Calculated properties

ScBi3Se4Cl4 in Cm, No. 8 by r²SCAN+D3(BJ) -> mean interatomic distance between bismuth and its 6 nearest neighbouring atoms 2.882 Å, mean interatomic distance between scandium and its 6 nearest neighbouring atoms 2.652 Å
ScBi3Se2Te4 in Pm, No. 6 by r²SCAN+D3(BJ) -> mean interatomic distance between bismuth and its 6 nearest neighbouring atoms 3.078 Å
BiSbSe3 in P2/m, No. 10 by r²SCAN+D3(BJ) -> mean interatomic distance between bismuth and its 6 nearest neighbouring atoms 2.949 Å, mean interatomic distance between antimony and its 6 nearest neighbouring atoms 2.903 Å
Y3BiS4Se2 in Pm by r²SCAN+D3(BJ) -> mean interatomic distance between bismuth and its 6 nearest neighbouring atoms 2.900 Å, mean interatomic distance between yttrium and its 6 nearest neighbouring atoms 2.818 Å
Au6Sn2Bi3Sb in Amm2, No. 38 by r2SCAN -> mean interatomic distance between bismuth and its 6 nearest neighbouring atoms 2.920 Å
Y4AsBiSb2 in Cmmm, No. 65 by r2SCAN -> mean interatomic distance between bismuth and its 6 nearest neighbouring atoms 3.163 Å
Bi6S2Se2Te5 in C2/m, No. 12 by r²SCAN+D3(BJ) -> mean interatomic distance between bismuth and its 6 nearest neighbouring atoms 3.042 Å